## TaB2 (tantalum diboride) (No. 191), Co interstitial defect (Co_i)
optB86b-vdW on r2SCAN geometries results
remark: not checked against measurements; it pushes an atom of B off its site
heat of solution of Co from bulk cobalt: 3.85 eV

## Ta2N (P-31m), interstitial O, most stable site, O next to 6 Ta and 2 N, O taken from H2O with release of H2
r2SCAN results
remark: not checked against measurements
heat of solution without zero-point correction: 0.71 eV
solution energy E_sol including zero-point energy: 0.48 eV

## interstitial Mo atom in hydrogenated amorphous carbon (a-C:H) containing 36 at.% H, charge state 0, averaged over the lowest-energy site in each cell
r2SCAN+rVV10 on r2SCAN geometries results
remark: not checked against measurements; the glass is a bond-switching model; an electronic state is unsure
heat of solution relative to bulk Mo: 2.07 eV
solution energy relative to a free Mo atom: -3.92 eV

## amorphous silicon oxycarbide with 9% C and no H (modelled as Si42C10O64), one HF molecule, at one cell's lowest site, centred 2.62 Å from the nearest atom of the undisturbed glass, closest contact H to O 1.69 Å
PBE0-D3(BJ) on r2SCAN+rVV10 geometries results
remark: not checked against measurements; the glass is a bond-switching model; for the intact gas, which may also react with the glass
insertion energy (from the gas phase, negative when bound): -0.43 eV

## Al3Sc (scandium trialuminide) (No. 221), Pd on the Sc site (PdSc), chemical-potential range limited by precipitation of the pure elements or by vacancies forming spontaneously, without other compounds as competing phases
RPBE on r2SCAN geometries results
remark: not checked against measurements
solution energy of Pd under Al-rich conditions, relative to bulk Pd: -0.74 eV
solution energy of Pd under Sc-rich conditions, relative to bulk Pd: 1.00 eV

## VN (vanadium nitride) (No. 187), Cu interstitial defect (Cu_i)
optB86b-vdW on r2SCAN geometries results
remark: not checked against measurements
heat of solution of Cu from bulk copper: 8.60 eV

## TaN (tantalum nitride) (No. 189), Cl interstitial defect (Cl_i), energetically most favorable site, Cl supplied by HCl precursor, H2 given off
r2SCAN+rVV10 on rescaled r2SCAN geometries results
remark: not checked against measurements; the small cell strains the interstitial, raising its energy
heat of solution without zero-point correction: 7.44 eV
dissolution energy with r2SCAN zero-point correction: 7.47 eV

## Cu atom dissolved interstitially in amorphous La2Si2O7, charge state +1, EF at midgap, averaged over the lowest-energy site of each cell
r2SCAN+rVV10 on r2SCAN geometries results
remark: not checked against measurements; a learned potential made the glass; the glass settled further in some cells
heat of solution relative to bulk Cu: 0.62 eV
solution energy relative to a free Cu atom: -3.51 eV

## Ta (tantalum) (No. 229), Cl interstitial defect (Cl_i), most favorable site, Cl 6-fold coordinated to Ta, μ_Cl referenced to HCl consumed and H2 formed
PBEsol on rescaled r2SCAN geometries results
remark: not checked against measurements
heat of solution without zero-point correction: 2.53 eV
dissolution energy with r2SCAN zero-point correction: 2.55 eV

## amorphous silicon nitride with 20 at.% incorporated H (SiN:H, simulated as Si44N62H26), one Kr atom, at the minimum-energy site of one simulation cell, centre 3.13 Å from the closest atom of the guest-free glass, closest contact Kr···H = 3.13 Å
r2SCAN on r2SCAN+rVV10 geometries results
remark: not checked against measurements; the glass is a bond-switching model
insertion energy (from the gas phase, negative when bound): -0.12 eV

## Mg atom dissolved interstitially in amorphous Ta50N32O18, relaxation started from the biggest holes in the network, averaged over sites
r2SCAN results
remark: not checked against measurements; a learned potential made the glass; the glass settled further at some sites
heat of solution relative to bulk Mg: -1.34 eV

## Li atom dissolved interstitially in amorphous Si2N2O, charge state +1, EF at midgap, averaged over the lowest-energy site of each cell
DD-PBE0 on r2SCAN geometries results
remark: not checked against measurements; a learned potential made the glass; the guest binds to a flaw of the glass in some cells
solution energy relative to a free Li atom: -3.21 eV

## amorphous SiBCN with 8% H (modelled as Si28B24N54C8H10), one H2O molecule, at one cell's lowest site, centred 1.93 Å from the nearest atom of the undisturbed glass, closest contact H to N 1.58 Å
PBE0-D3(BJ) on r2SCAN+rVV10 geometries results
remark: not checked against measurements; the glass is a bond-switching model; for the intact gas, which may also react with the glass
insertion energy (from the gas phase, negative when bound): -1.19 eV

## Mo (Im-3m), interstitial N, most stable site, N next to 6 Mo, N taken from NH3 with release of H2
r2SCAN+rVV10 on rescaled r2SCAN geometries results
remark: the same calculation in r2SCAN missed its lab check on heats of solution
heat of solution without zero-point correction: 1.47 eV
dissolution energy with r2SCAN zero-point correction: 1.05 eV

## NiAl (nickel monoaluminide) (No. 221), Mg on the Ni site (MgNi), chemical-potential range limited by precipitation of the pure elements or by vacancies forming spontaneously, without other compounds as competing phases
r2SCAN results
remark: not checked against measurements
solution energy of Mg under Ni-rich conditions, relative to bulk Mg: 2.13 eV
solution energy of Mg under Al-rich conditions, relative to bulk Mg: 1.07 eV

## OSG (SiCOH) with one methyl group per three Si atoms (modeled as Si30C10O55H30), one N2 molecule, at the minimum-energy site of one simulation cell, centre 3.24 Å from the closest atom of the guest-free glass, closest contact N···H = 2.99 Å
r2SCAN on r2SCAN+rVV10 geometries results
remark: not checked against measurements; the glass is a bond-switching model
insertion energy (from the gas phase, negative when bound): -0.09 eV

## organosilicate glass (SiCOH) with two methyl groups to three Si (modelled as Si27C18O45H54), one CO2 molecule, at one cell's lowest site, centred 2.54 Å from the nearest atom of the undisturbed glass, closest contact O to H 2.63 Å
rev-vdW-DF2 on r2SCAN+rVV10 geometries results
remark: not checked against measurements; the glass is a bond-switching model
insertion energy (from the gas phase, negative when bound): -0.42 eV

## TiC (titanium carbide) (No. 225), Ni on the Ti site (NiTi), chemical-potential range limited by precipitation of the pure elements or by vacancies forming spontaneously, without other compounds as competing phases
optB86b-vdW on r2SCAN geometries results
remark: not checked against measurements
solution energy of Ni under Ti-rich conditions, relative to bulk Ni: 3.70 eV
solution energy of Ni under C-rich conditions, relative to bulk Ni: 2.83 eV

## Cu atom dissolved interstitially in amorphous LaAlO3, charge state -1, EF at midgap, averaged over the lowest-energy site of each cell
HSE06 on r2SCAN geometries results
remark: not checked against measurements; a learned potential made the glass
solution energy relative to a free Cu atom: 0.42 eV

## added Cu atom in organosilicate glass (SiCOH), methyl-to-silicon ratio 2:3, charge state -1, EF at midgap, averaged over the lowest-energy site of each cell
PBEsol on r2SCAN geometries results
remark: not checked against measurements; the glass is a bond-switching model
heat of solution relative to bulk Cu: 4.09 eV
solution energy relative to a free Cu atom: 0.01 eV

## hydrogenated amorphous silicon, with 10% H (modelled as H12Si108), one triplet O2 molecule, at one cell's lowest site, centred 2.22 Å from the nearest atom of the undisturbed glass, closest contact O to H 2.35 Å
rev-vdW-DF2 on r2SCAN+rVV10 geometries results
remark: not checked against measurements; a learned potential made the glass; the search can miss sites where the gas takes an electron or reacts; for the intact gas, which may also react with the glass
insertion energy (from the gas phase, negative when bound): -0.09 eV

## an extra La atom in amorphous AlN, charge +1, Fermi level at mid-gap, mean over cells' lowest sites
r2SCAN results
remark: not checked against measurements; a learned potential made the glass; the glass settled further in some cells
heat of solution relative to bulk La: -0.21 eV
solution energy relative to a free La atom: -4.14 eV

## MoSi2 (molybdenum disilicide) (No. 139), Sn on the Si site (SnSi)
optB86b-vdW on r2SCAN geometries results
remark: not checked against measurements; may not be converged with the cell's size
dissolution energy of Sn with elemental bulk Sn and Si as reference states: 1.95 eV

## Mo2C (dimolybdenum carbide) (No. 60), Al on the Mo site (AlMo), chemical-potential range limited by precipitation of the pure elements or by vacancies forming spontaneously, without other compounds as competing phases
optB86b-vdW on r2SCAN geometries results
remark: not checked against measurements
solution energy of Al under Mo-rich conditions, relative to bulk Al: 0.47 eV
solution energy of Al under C-rich conditions, relative to bulk Al: 0.19 eV

## HfN (hafnium nitride) (No. 225), Si on the Hf site (SiHf)
PBEsol on r2SCAN geometries results
remark: not checked against measurements
dissolution energy of Si with elemental bulk Si and Hf as reference states: 4.51 eV

## an extra Ga atom in borosilicate glass with four B to 15 Si, charge +3, Fermi level at mid-gap, mean over cells' lowest sites
r2SCAN results
remark: not checked against measurements; the glass is a bond-switching model
heat of solution relative to bulk Ga: 7.63 eV
solution energy relative to a free Ga atom: 4.80 eV

## SiO2 with an amorphous structure, one H2O molecule, at the minimum-energy site of one simulation cell, centre 2.69 Å from the closest atom of the guest-free glass, closest contact H···O = 2.06 Å
r2SCAN on r2SCAN+rVV10 geometries results
remark: not checked against measurements; a learned potential made the glass
insertion energy (from the gas phase, negative when bound): -0.30 eV

## TaSi2 (P6222), Mg on Ta's site, rich limits set by the pure elements or spontaneous vacancies, ignoring other compounds
r2SCAN results
remark: not checked against measurements
solution energy of Mg under Ta-rich conditions, relative to bulk Mg: 2.79 eV
solution energy of Mg under Si-rich conditions, relative to bulk Mg: 1.41 eV

## organosilicate glass (SiCOH) with CH2 as a quarter of its bridges (modelled as Si32C16O48H32), one NO molecule, at one cell's lowest site, centred 2.94 Å from the nearest atom of the undisturbed glass, closest contact N to H 2.64 Å
r2SCAN+rVV10 results
remark: not checked against measurements; the glass is a bond-switching model; the search can miss sites where the gas takes an electron or reacts
insertion energy (from the gas phase, negative when bound): -0.35 eV
E_sol(with ZPE) − E_sol(without ZPE): 0.02 eV

## P-doped amorphous SiO2 (PSG) with eight Si atoms for every P atom (simulation cell Si32P4O74), one triplet O2 molecule, lowest-energy solute site in one amorphous cell, centred 2.97 Å from the nearest atom of the solute-free host, minimum solute–host separation r(O–O) = 2.89 Å
rev-vdW-DF2 on r2SCAN+rVV10 geometries results
remark: not checked against measurements; the glass is a bond-switching model; the search can miss sites where the gas takes an electron or reacts
insertion energy (from the gas phase, negative when bound): -0.23 eV

## Cu atom dissolved interstitially in amorphous Y2O3, charge state -1, EF at midgap, averaged over the lowest-energy site of each cell
r2SCAN+rVV10 on r2SCAN geometries results
remark: not checked against measurements; a learned potential made the glass; charge or spin leaves the guest in some cells; the glass settled further in some cells
heat of solution relative to bulk Cu: 2.58 eV
solution energy relative to a free Cu atom: -1.55 eV

## TiSi2 (titanium disilicide) (No. 70), C trapped at a vacancy of Ti, C with 4 Si neighbors, incl. vacancy formation, μ_C from diamond, μ_Ti from pure Ti
r2SCAN+rVV10 on rescaled r2SCAN geometries results
remark: not checked against measurements
heat of solution without zero-point correction: 5.63 eV